Calculated properties

| Crystal | Symmetry | System | Method | Remark | Density of electronic states g(E) within roughly 0.2 eV on either side of the Fermi level [states/eV per atom] |
|---|---|---|---|---|---|
| YHf2N3 | P-3m1 | (11-20) surface, 8.1 Å film | PBEsol | - | 0.436 |
| HfNb11 | Cmmm | (010) surface, 7.0 Å film | AM05 | - | 1.433 |
| ZnSn4 | Ccce, No. 68 | - | HSE06 | doubtful | 0.352 |
| TiIn2 | Cmmm, No. 65 | - | LDA | - | 0.535 |
| MoIrAl | - | (001) film, about 11 Å thick ({10-10} on the underlying hexagonal axes) | PBEsol | - | 0.548 |
| SnGe2 | I41/amd | - | PBEsol+D3 | - | 0.082 |
| ScPd7Ga2 | I4/mmm, No. 139 | - | r2SCAN | - | 0.168 |
| ZrTe2 | P6_3mc, No. 186 | sheet, 3 layers | HSE12s | - | 0.168 |